At the PBEsol level, Nb2CH (P-3m1) shows a volume of 10.6 Å³ per atom.